Task: estimate the r²SCAN result for Pt2AsTe (P-6m2).
Answer: mean Bader basin volume V_Bader of Pt 19.7 Å³, mean Bader basin volume V_Bader of As 18.2 Å³ and mean Bader basin volume V_Bader of Te 22.0 Å³

Q: What does r²SCAN give for NpPa3Li4Se8 (R-3m)?
A: The E_form is -1.56 eV per atom.

Q: What does r²SCAN give for Sc4GaC2Bi (P-6m2)?
A: The mean Bader basin volume V_Bader of Sc is 10.9 Å³, the mean Bader basin volume V_Bader of Ga is 30.2 Å³, the mean Bader basin volume V_Bader of C is 18.4 Å³ and the mean Bader basin volume V_Bader of Bi is 33.4 Å³.

Task: estimate the r²SCAN result for Sc2HfPd3 (Cmmm).
Answer: mean Bader charge on scandium atoms 1.60 e, mean Bader charge on hafnium atoms 1.67 e and mean Bader charge on palladium atoms -1.62 e

Task: estimate the r²SCAN result for HfCr2Tl3S6 (C2/m).
Answer: NN Cr–S separation 2.44 Å, NN Hf–S separation 2.54 Å and NN Tl–S separation 3.27 Å

Task: estimate the r2SCAN+rVV10 result for C13H14FIN2 (P-1).
Answer: splitting of the top two valence bands 0.10 eV

Q: What does r²SCAN give for In5Ru6Ta (Cmmm)?
A: The volume is 16.2 Å³ per atom.

Q: What does r²SCAN give for Al3RhNi2 (P4/mmm)?
A: The E_form is -0.82 eV per atom.

Task: estimate the r²SCAN result for La2Fe2P2N (C2/m).
Answer: volume 17.5 Å³ per atom

Task: estimate the r²SCAN result for Zr6CP2 (C2/m).
Answer: real dielectric function ε1(633 nm) 4.3 and imaginary part of the dielectric function at 633 nm 19

Q: What does r2SCAN+rVV10 give for ordered SnSe0.8S0.2 (C2/m)?
A: The shear elastic modulus is 32.7 GPa, the modulus of elasticity in tension is 82.2 GPa, the ν is 0.26, the theoretical density is 5.95 g/cm3, the hydrostatic bulk modulus is 56.4 GPa and the elastic anisotropy index Aᵁ is 2.1.

Q: What does r²SCAN give for ordered Hf0.5Ti0.5Ag (P4mm)?
A: The volume is 18.2 Å³ per atom.

Task: estimate the HSE result for TaNiBa2O6 (Fm-3m).
Answer: computed band gap in one spin channel 4.21 eV

Task: estimate the r²SCAN result for Cu3Ni (Pnma).
Answer: elastic constant C44 50.5 GPa, elastic constant C55 61.9 GPa and elastic constant C66 52.3 GPa

Task: estimate the r2SCAN+rVV10 result for CaAgPaS4 (Imma).
Answer: volume 25.3 Å³ per atom

Task: estimate the r2SCAN+rVV10 result for NiS6Br2 (P-1).
Answer: nearest-neighbour spacing d(S–S) 2.04 Å, NN Ni–S separation 2.17 Å and NN Ni–Br separation 2.32 Å